Simulation summary

| Crystal | Space group | Case | Method | Remark | Result |
|---|---|---|---|---|---|
| MgPd2Cu | P4/mmm | - | DFT-HSE06 | - | electronic density of states near the Fermi level (within about 0.4 eV) 0.187 states/eV per atom |
| Ba2Sr8Mg | C2/m | (110) surface, 18.2 Å film | r²SCAN+SOC | doubtful: it includes the strain energy of another functional's geometry | surface energy 0.40 J m-2 |
| Sc3Ir2Ga3 | P31m | point defect La_{Sc}, substituted fraction x = 1/9 | OFR2 | doubtful: it includes the strain energy of another functional's geometry | substitution energy E_sub 0.14 eV |
| BaPt4Si4(100) slab | I4/m | t_film = 12.7 Å | DFT-PBEsol | - | vacuum work function 4.29 eV |
| YSc2GaN4 | Pm | point defect Y_{Ga} (q = 0), pure-element reservoirs, 32-atom supercell | DFT-PBEsol | - | formation energy -2.65 eV |
| Ti3InN(010) slab | C2/m | t_film = 6.2 Å | DFT-r2SCAN | - | vacuum work function 3.81 eV |
| Sc2SbTe | P63/mmc | - | DFT-PBEsol | - | heat of formation -1.15 eV per atom |
| SrSb2 | P21/m | point defect La_{Sr}, substituted fraction x = 1/8 | MACE-MPA-0 (machine-learned potential) | - | substitution energy E_sub -0.46 eV |
| γ-Ag2WO4 | Fd-3m | - | DFT-r2SCAN | - | hole effective mass (harmonic mean over directions) 2.438 m_0 |
| L12 TiPd3 | Pm-3m | (311) surface, 7.0 Å film | DFT-HSE06 | doubtful: it includes the strain energy of another functional's geometry | surface energy 1.91 J m-2 |
| Mg2HgSe3 | Cc | - | DFT-PBEsol | without LO-TO splitting | maximum zone-center phonon frequency (no LO-TO splitting) 292 cm-1 |
| In5GaSb6 | C2 | - | MACE-MPA-0 (machine-learned potential) | - | elastic-constant Debye temperature T_D 189.2 K |